First-principles data

Q: What does HSE06 with spin–orbit coupling give for the InxGa1−xAs (x = 0.375)/GaAs1−xSbx (x = 0.375) interface on InP(001)?
A: The conduction band offset of GaAs0.625Sb0.375 with respect to In0.375Ga0.625As is 0.337 eV, the valence band offset of In0.375Ga0.625As with respect to GaAs0.625Sb0.375 is -0.302 eV, the calculated Eg(In0.375Ga0.625As) is 0.602 eV and the calculated Eg(GaAs0.625Sb0.375) is 0.637 eV.

Task: estimate the HSE06 with spin–orbit coupling result for the InAs1−xPx (x = 0.0625)/In0.1875Ga0.8125As0.4375Sb0.5625 interface on GaSb(001).
Answer: conduction band offset of In0.1875Ga0.8125As0.4375Sb0.5625 with respect to InAs0.9375P0.0625 0.398 eV, valence band offset of InAs0.9375P0.0625 with respect to In0.1875Ga0.8125As0.4375Sb0.5625 -0.462 eV, calculated Eg(InAs0.9375P0.0625) 0.303 eV and calculated Eg(In0.1875Ga0.8125As0.4375Sb0.5625) 0.240 eV